DFT results

a-InGaZnO₄ with interstitial O, at a site where it rests at charge 0 as a peroxide ion, with O bonded to Ga at 2.00 Å, Zn at 2.28 Å, and O bonded to Ga at 1.93 Å, Zn at 2.14 Å, In at 2.43 Å, Fermi level at the conduction band minimum, against ½O2 by DD-PBE0 (remark: a learned potential made the glass; not checked against measurements, and a related check on crystals missed; a single hole may be bound too weakly; one site in one model; a lower form of another sort isn't counted) => formation energy (charge -1) 0.23 eV
dissociation of adsorbed MoHF₄ into adsorbed MoF₄ and H on Mo(110) by RPBE//rev-vdW-DF2 (remark: this method puts whole depositions too far uphill) => reaction energy (each species adsorbed separately) -0.40 eV